DFT results

Within DFT-r2SCAN, LiSb2 in P4/mbm is found to have an E_f of -0.2 eV atom⁻¹. La2TeI2 in R-3m was studied in vdW-DF3-opt2, where its E_f equals -1.5 eV atom⁻¹.